Calculated properties

bare p(2×2) buckled-dimer (100) surface of silicon modified by adding 8.5 chlorine atoms per square nanometer, recoil ejection of SiCl2 from the surface, single trajectory, recoil energy 6.226 eV, whole SiCl2 group kicked along the outward surface normal, 2 Si–Si bonds to the surface, group's Si atom 3.57 Å below the topmost atom, 1.18 nm² cell, 0 K by r2SCAN molecular dynamics -> backward pull on the SiCl2 unit 15.65 fs into the trajectory 2.99 eV/Å, backward pull on the SiCl2 unit 32.38 fs into the trajectory 3.58 eV/Å, backward pull on the SiCl2 unit 56.02 fs into the trajectory 3.48 eV/Å, backward pull on the SiCl2 unit 91.79 fs into the trajectory 2.85 eV/Å, backward pull on the SiCl2 unit 203.08 fs into the trajectory -0.04 eV/Å, backward pull on the SiCl2 unit 310.4 fs into the trajectory -0.16 eV/Å